Task: estimate the hybrid DFT (HSE06) result for an atomically thin sheet of ZnBiSbTe<sub>4</sub>.
Answer: electron affinity 4.24 eV

Task: estimate the PBE0@PBE result for an atomically thin sheet of InSe.
Answer: electron affinity 4.05 eV

Task: estimate the HSE06@PBE result for a sheet of GeSb2S4 (remark: doubtful).
Answer: electron affinity 5.67 eV

Task: estimate the DFT (PBEsol) result for an atomically thin sheet of HfZrS<sub>2</sub>Se<sub>2</sub> (+1% biaxial strain in its plane).
Answer: electron affinity 5.19 eV

Task: estimate the WC result for a sheet of HfSSe.
Answer: electron affinity 5.28 eV

Task: estimate the WC result for an ultrathin sheet of ordered HfTe0.5Se0.5S.
Answer: electron affinity 4.95 eV

Q: What does DFT (LDA) give for an atomically thin sheet of CdCl<sub>2</sub> (+3% uniaxial strain in its plane, at right angles to a shortest lattice vector)?
A: The electron affinity is 4.36 eV.

Task: estimate the WC result for a sheet of Sb2SeTe2 (+0.5% biaxial strain in its plane) (remark: doubtful).
Answer: electron affinity 4.19 eV